Calculated properties

formula & system & functional & remark & result \\
\hline
clean Mo(110) & reaction [C4H9S]* + MoCl5 → Cl* + [C4H9S]MoCl4* at a full inhibitor layer of butanethiol (bound by BuSH → C4H9S* + ½ H2; 5.9 per nm²), A = 1.54 nm², P = 10 Pa & transition-state theory on r²SCAN+rVV10 & not checked against measurements; each molecule is taken to wait as the bound ion; from a constrained structure, not a true saddle; the adsorbed precursor is ionized, so this holds only at about one per cell; the rate leaves out the wait in a deeper state, so may be far too fast; the top may be a constrained point on the way into the layer; with estimated vibrations & log₁₀ of the Arrhenius prefactor for the surface reaction starting from the adsorbed state, in s⁻¹, at 400 °C 12.4; log10[k(400 °C)/s⁻¹] for the adsorbed precursor state reacting -7.6 \\
clean W(110) & reaction HfCl4 → HfCl3* + Cl* at a full inhibitor layer of pyrrole (bound by pyrrole → C4H4N* + ½ H2; 4.7 per nm²), A = 1.48 nm², P = 10 Pa & transition-state theory on r²SCAN+rVV10 & not checked against measurements; with estimated vibrations & log₁₀ of the Arrhenius prefactor for the surface reaction starting from the adsorbed state, in s⁻¹, at 250 °C 11.3; log10[k(250 °C)/s⁻¹] for the adsorbed precursor state reacting -0.9 \\